DFT results

bare Ru(0001), C atom (bonded to O and W; one of 3 alike) of intact adsorbed W(CO)6, coverage 0.99 per nm² / r²SCAN+rVV10 (remark: at best metastable, as a reacted form is lower) / bond distance R(C–O): 1.14 Å / bond distance R(C–W): 2.01 Å / height relative to the topmost heavy atom of the surface before adsorption: 3.5 Å
p(2×1)-O/Mo(110) (0.5 ML, threefold hollow), C atom (bonded to O and Co, and to 3 Mo of the surface; one of 2 alike) of intact adsorbed CoCp(CO)2, coverage 0.89 per nm² / r²SCAN+rVV10 / bond distance R(C–O): 1.31 Å / bond distance R(C–Co): 1.78 Å / d_min(C_ads–Mo_surf): 2.23 Å / d_max(C–Mo_surf): 2.30 Å / height relative to the topmost heavy atom of the surface before adsorption: 0.4 Å
alpha-quartz SiO2, C-for-O substitution (C_O), charge +2, C1 symmetry / DFT (r2SCAN) (remark: further local modes may be missing) / bond length r(C–O) in the defect centre: 1.272 Å / total spin moment m_spin: 0 Bohr magnetons
(0001) face of beta-Si3N4 bearing 6.0 NH2 and 6.0 NH species per square nanometre, C atom (in C6O6W; bonded to O and W; one of 5 alike) of reacted W(CO)6 (turned into C6H2NO6W (with NH2 from the slab, on Si)), coverage 0.67 per nm² / r²SCAN+rVV10 (remark: other products may be lower) / bond distance R(C–O): 1.15 Å / bond distance R(C–W): 2.04 Å / height relative to the topmost heavy atom of the surface before adsorption: 3.8 Å
clean (-111)-oriented monoclinic HfO2 surface, C atom (bonded to O and 2 C, and to O of the surface) of intact adsorbed hexafluoroacetylacetone (enol), coverage 0.76 per nm² / r²SCAN+rVV10 (remark: at best metastable, as a reacted form is lower) / bond distance R(C–O): 1.47 Å / min. C-C bond distance: 1.49 Å / longest C-C bond distance: 1.55 Å / length of the C-O bond to the substrate: 1.37 Å / height relative to the topmost heavy atom of the surface before adsorption: 1.4 Å